First-principles data

compound & system & method & remark & thermochemical threshold at 0 K [eV] \\
\hline
the gas-phase dissociative ionization e⁻ + CoF(CO)2 → CoF(CO)⁺ + CO + 2 e⁻ & - & B2GP-PLYP-D3(BJ)//ωB97X-D3(BJ) & not checked against measurements; spin-contaminated & 9.81 \\
gas-phase ion-pair formation e⁻ + Mo(NtBu)2Cl2 → Mo(NtBu)Cl2⁻ + NtBu⁺ (rearranged) + e⁻ & - & r²SCAN-D4//ωB97X-D3(BJ) & not checked against measurements; a ground state's spin is unsure & 9.01 \\
gas-phase dissociative electron attachment e⁻ + 1-C4F8 → CF3CFCFCF2⁻ + F & parent molecule: octafluoro-1-butene & ωB97M-V//ωB97X-D3(BJ) & not checked against measurements & 2.45 \\
gas-phase dissociative ionization e⁻ + PMe2(iPr) → PMe(iPr) + CH3⁺ + 2 e⁻ & - & B2GP-PLYP-D3(BJ)//ωB97X-D3(BJ) & not checked against measurements & 12.82 \\
the gas-phase ion-pair formation e⁻ + C2F5CH=CH2 → CH2CHCF2⁺ + CF3⁻ + e⁻ & parent molecule: 3,3,4,4,4-pentafluoro-1-butene & B2GP-PLYP-D3(BJ)//ωB97X-D3(BJ) & not checked against measurements & 9.47 \\
the gas-phase dissociative electron attachment e⁻ + C6H5Cl → C6H4Cl (SMILES Clc1[c]cccc1) + H⁻ & parent molecule: chlorobenzene & ωB97M-V//ωB97X-D3(BJ) & not checked against measurements & 4.15 \\
dissociative ionization of gaseous Mo(CO)₅(OH₂) to Mo(CO)₄(OH₂)⁺ + CO + 2e⁻ by electron impact & - & ωB97M-V//ωB97X-D3(BJ) & not checked against measurements; far from the other functionals & 8.46 \\
gas-phase dissociative electron attachment e⁻ + ZnMe(CH2Ph) → Zn(CH2Ph)⁻ + CH3 & - & PBE0-D3(BJ)//ωB97X-D3(BJ) & not checked against measurements & 1.65 \\
H⁻ formation from gaseous TeHCl by electron-induced ion-pair dissociation, leaving TeCl⁺ & - & r²SCAN-D4//ωB97X-D3(BJ) & not checked against measurements & 10.62 \\
gas-phase ion-pair formation e⁻ + Sn(tBu)(NMe2)2 → Sn(tBu)(NMe2)⁺ + NMe2⁻ + e⁻ & - & B2GP-PLYP-D3(BJ)//ωB97X-D3(BJ) & not checked against measurements & 7.63 \\
gas-phase dissociative ionization e⁻ + SiCl2(NMe2) → SiCl(NMe2) + Cl⁺ + 2 e⁻ & - & B2GP-PLYP-D3(BJ)//ωB97X-D3(BJ) & not checked against measurements & 15.55 \\
Br⁻ formation from gaseous SnOBr by electron-induced ion-pair dissociation, leaving SnO⁺ & - & ωB97M-V//ωB97X-D3(BJ) & not checked against measurements & 7.60 \\